Computed values

At the PET-OMat-S (machine-learned potential) level, the (110) surface of TiRuRhZn (space group F-43m) (10.6 Å film) shows a surface energy of 1.91 J m-2.
According to vdW-DF3-opt2, a (010)-oriented Zr₂ZnSi surface (space group Amm2) (7.6-Å-thick slab) (remark: doubtful: it includes the strain energy of another functional's geometry) has a surface energy of 2.30 J m-2.
According to TM, a (001)-oriented PtSbAs surface (space group P2₁/c) (9.4-Å-thick slab) (remark: doubtful: it includes the strain energy of another functional's geometry) has a surface energy of 0.95 J m-2.
According to r2SCAN+rVV10, a (112̄0)-oriented ZrNiAuAl surface (space group P3̄m1) (10.6-Å-thick slab) has a surface energy of 2.05 J m-2.
According to DFT-HSE06, a (100)-oriented HfNiGe surface (space group Pnma) (6.4-Å-thick slab) (remark: doubtful: it includes the strain energy of another functional's geometry) has a surface energy of 2.44 J m-2.
At the DFT-PBEsol level, a (100)-oriented PdZrAs₂ surface (space group P4/nmm) (9.7-Å-thick slab) shows a surface energy of 1.41 J m-2.
According to DFT-PBEsol, the (10-10) surface of Fe2PtNi (space group R-3m) (6.8 Å film) has a surface energy of 2.26 J m-2.
According to r2SCAN+D3(BJ)-ATM, a (101̄0)-oriented Y₃PtZn₃Si₂ surface (space group P6̄2m) (5.9-Å-thick slab) has a surface energy of 1.66 J m-2.
According to HSEsol, a (112̄0)-oriented CaLaNi₄Ge₂ surface (space group P6̄m2) (10.2-Å-thick slab) (remark: doubtful: it includes the strain energy of another functional's geometry) has a surface energy of 1.50 J m-2.
According to vdW-DF2, the (110) surface of Y3CoTe (space group P21/m) (13.8 Å film) (remark: doubtful: it includes the strain energy of another functional's geometry) has a surface energy of 0.93 J m-2.
At the MACE-MPA-0 (machine-learned potential) level, a (010)-oriented Y₂PdGe surface (space group Amm2) (5.8-Å-thick slab) shows a surface energy of 1.20 J m-2.
At the DFT-PBEsol level, the (100) surface of Np2Pd2In (space group P4/mbm) (7.5 Å film) (remark: not the ground state) shows a surface energy of 1.50 J m-2.
At the HSE12 level, the (10-10) surface of FeNi2 (space group P-62m) (11.7 Å film) (remark: doubtful: it includes the strain energy of another functional's geometry) shows a surface energy of 1.94 J m-2.
According to PET-MAD-S 1.6 (machine-learned potential), the (100) surface of ZrTaN3 (space group Pnma) (5.7 Å film) has a surface energy of 1.31 J m-2.
According to DFT-PBEsol, a (110)-oriented Co₈Si surface (space group I4/mmm) (15.6-Å-thick slab) has a surface energy of 3.13 J m-2.
At the HISS level, the (11-20) surface of CdAlSbS (space group R3m) (4.3 Å film) (remark: doubtful: it includes the strain energy of another functional's geometry) shows a surface energy of 0.41 J m-2.